Q: What does HSE06 give for SrGeF (space group R3̄m) (+6.75% [11̄00]/[112̄0] shear strain)?
A: The calculated energy band gap is 0.96 eV.

Q: What does HSE06 give for OsTe₂Br₁₂ (space group C2/m)?
A: The largest atomic spin magnetic moment is 1.436 μ_B.

Experiment gives unstrained Pd0.5Co0.5 (alloy) a band gap of 0 eV (metallic, no gap).
Task: estimate the rMS-RPBEl result for intermetallic CoPd (space group Pmma) (biaxially strained by +1.5% in the (001) plane).
Answer: calculated energy band gap 0.00 eV

Q: What does OFR2 give for HgSnSe (space group P3m1)?
A: The mean atomic volume is 27.1 Å3/atom.

Task: estimate the evGW0@PBEsol result for ordered Ga₀.₁₂₅Al₀.₈₇₅Sb₀.₂₅As₀.₇₅ (space group Pm).
Answer: calculated energy band gap 1.40 eV

Task: estimate the HSE12s result for intermetallic Al₅Zn (space group Pmma).
Answer: mean atomic volume 16.4 Å3/atom

Q: What does DD-RSH-CAM give for Ge2O3H2 (space group R-3)?
A: The onset energy of strong light absorption (abs. coeff. 10/μm) is 9.394 eV, the optical reflectance for 589 nm light is 4.670 %, the index of refraction n for 589 nm light is 1.551, the extinction coefficient at 589 nm is 0.000, the index of refraction n for 193 nm light is 1.661 and the extinction coefficient at 193 nm is 0.000.

Task: estimate the mBEEF result for Ag₃TeSe₄ (space group C2/m) (remark: doubtful: it includes the strain energy of another functional's geometry).
Answer: E − E(C2/m order, 42% unlike pairs) 0.029 meV atom⁻¹

Task: estimate the PBEsol result for SrLaRu₂Si₂ (strontium lanthanum ruthenium silicide) (space group P4mm) (remark: without LO-TO splitting).
Answer: maximum zone-center phonon frequency (no LO-TO splitting) 364 cm⁻¹

Q: What does AM05 give for Mg₃Pb₄S₃Se₄ (space group R3m)?
A: The electron effective mass is 0.30 m_e.

Task: estimate the GFN1-xTB (tight binding) result for β-Sn (space group I41/amd).
Answer: energy difference ΔE relative to the diamond-type (A4) structure -640.9 meV atom⁻¹

Q: What does r2SCAN give for Sc2S2Se (space group R-3m)?
A: The calculated energy band gap is 2.10 eV.

Q: What does rVV10 give for ordered NbPtSe₂.₅Te₁.₅ (space group P3m1)?
A: The single-crystal elastic constant C33 is 34.17 GPa, the single-crystal elastic constant C44 is 17.06 GPa and the Hill-averaged Poisson ratio is 0.265.

Q: What does r2SCAN+D3(BJ) give for C₆H₂Br₂N₂O (space group P2₁2₁2₁) (external pressure of 2 GPa)?
A: The direction-averaged hole mass mh (harmonic mean) is 6.008 m_e.

Q: What does GAM give for intermetallic WNb₄ (space group C2/m) (with the lattice vectors of WMo₄)?
A: The DOS within ~0.2 eV of EF is 1.038 states/eV per atom.

Task: estimate the WC result for FeIrNi6 (space group P4/mmm).
Answer: DOS within ~0.2 eV of EF 1.483 states/eV per atom, spin polarization near the Fermi level -44.79 % and largest atomic spin magnetic moment 2.867 μ_B